When Nb8Te3Se (space group I4mm) is calculated with HISS (remark: doubtful: it includes the strain energy of another functional's geometry), the energy of mixing from Nb2Se and Nb2Te in the P4/nmm structure is 1.420 meV/atom.